RPBE ΔSCF on r²SCAN+rVV10 geometries predicts that a surface W atom (bonded to 10 W, and to Cl of the adsorbate; level with the adsorbate-free surface's top heavy atom; one of 3 alike) beside reacted SiMe3Cl (split into C3H9Si (on W) and Cl (on W)) on pristine W(110) (adsorbed at a surface density of 0.88 × 10¹⁴ per cm²) (remark: its lab check passed, but had no case like this; other products may be lower) has a core-level W 4f7/2 binding energy (from the Fermi level, calibrated to one measured line) of 31.24 eV and a core-level W 4f7/2 binding-energy shift (relative to the substrate's own line) of -0.16 eV.